Calculated properties

At the DFT-r2SCAN level, amorphous ternary In-Zn-O oxide, In:Zn = 1:2 by atom count (remark: a learned potential made the glass) shows a fraction of zinc atoms in 3-fold coordination of 2 %, a fraction of zinc atoms in 4-fold coordination of 82 %, a fraction of zinc atoms in 5-fold coordination of 16 % and a fraction of zinc atoms in 6-fold coordination of 0 %.
According to DFT-r2SCAN, a-InGaZnO_x (In:Ga:Zn = 2:2:1) (remark: a learned potential made the glass) has a fraction of zinc atoms in 3-fold coordination of 3 %, a fraction of zinc atoms in 4-fold coordination of 71 %, a fraction of zinc atoms in 5-fold coordination of 24 % and a fraction of zinc atoms in 6-fold coordination of 2 %.
At the DFT-r2SCAN level, amorphous ternary Ga-Zn-O oxide, Ga:Zn = 5:1 by atom count (remark: a learned potential made the glass) shows a fraction of zinc atoms in 3-fold coordination of 2 %, a fraction of zinc atoms in 4-fold coordination of 66 %, a fraction of zinc atoms in 5-fold coordination of 29 % and a fraction of zinc atoms in 6-fold coordination of 3 %.
According to DFT-r2SCAN, amorphous ternary Ga-Zn-O oxide, Ga:Zn = 2:1 by atom count (remark: a learned potential made the glass) has a fraction of zinc atoms in 3-fold coordination of 4 %, a fraction of zinc atoms in 4-fold coordination of 81 %, a fraction of zinc atoms in 5-fold coordination of 12 % and a fraction of zinc atoms in 6-fold coordination of 2 %.